Calculated properties

The (0 0 1) surface plane of silver (Ag) (10.1 Å film) was studied in PBEsol, where its mean distance to the nearest neighbour equals 2.843 Å, its distance between the film's outermost nuclei equals 8.046 Å and its shortest distance between two atoms equals 2.837 Å.
The (112̄0) surface plane of MgNiO₂ (space group R3̄m) (7.5 Å film) was studied in PBE, where its mean distance to the nearest neighbour equals 2.032 Å, its distance between the film's outermost nuclei equals 5.827 Å and its shortest distance between two atoms equals 1.978 Å.
Within PBE, the (1 1 0) surface plane of LiAg₂Cd (space group Fm3̄m) (7.0 Å film) is found to have a mean distance to the nearest neighbour of 2.777 Å, a distance between the film's outermost nuclei of 4.850 Å and a shortest distance between two atoms of 2.710 Å.
The (1 0 0) surface plane of Zr₄PtZn (space group C2/m) (10.7 Å film) was studied in LDA, where its mean distance to the nearest neighbour equals 2.758 Å, its distance between the film's outermost nuclei equals 8.822 Å and its shortest distance between two atoms equals 2.658 Å.
Within PBEsol, the (1 0 0) surface plane of monoclinic tungsten diphosphide (11.1 Å film) is found to have a mean distance to the nearest neighbour of 2.404 Å, a distance between the film's outermost nuclei of 9.410 Å and a shortest distance between two atoms of 2.235 Å.
The (0 1 0) surface plane of CdZn₂O₃ (space group Imm2) (15.0 Å film) was studied in PBEsol, where its mean distance to the nearest neighbour equals 1.978 Å, its distance between the film's outermost nuclei equals 13.68 Å and its shortest distance between two atoms equals 1.858 Å.
A 2D sheet of CrMn₃O₈ (space group R3̄m) (1 layer) was studied in PBE+D3(BJ), where its mean distance to the nearest neighbour equals 1.916 Å, its height between the outermost atoms equals 1.923 Å and its lattice constant a equals 5.757 Å.
The (112̄0) surface plane of PtCoOSe (space group R3m) (4.7 Å film) was studied in PBE, where its mean distance to the nearest neighbour equals 2.020 Å, its distance between the film's outermost nuclei equals 3.698 Å and its shortest distance between two atoms equals 1.860 Å.
Within PBEsol, the (1 1 0) surface plane of InAlSb₂ (space group I4̄2d) (9.0 Å film) is found to have a mean distance to the nearest neighbour of 2.702 Å, a distance between the film's outermost nuclei of 7.477 Å and a shortest distance between two atoms of 2.648 Å.
A 2D sheet of Sb₄SeTe₅ (space group Cm) (1 layer) was studied in PBE+D3(BJ), where its mean distance to the nearest neighbour equals 2.955 Å, its height between the outermost atoms equals 7.482 Å, its lattice constant a equals 4.195 Å and its lattice constant b equals 7.274 Å.
Within PBE, the (1 1 0) surface plane of YInN₂ (space group P4/mmm) (7.2 Å film) is found to have a mean distance to the nearest neighbour of 2.350 Å, a distance between the film's outermost nuclei of 4.788 Å and a shortest distance between two atoms of 2.316 Å.
The (0 0 1) surface plane of Mn₂Fe₃ (space group C2/m) (4.4 Å film) was studied in PBEsol, where its mean distance to the nearest neighbour equals 2.380 Å, its distance between the film's outermost nuclei equals 3.559 Å and its shortest distance between two atoms equals 2.374 Å.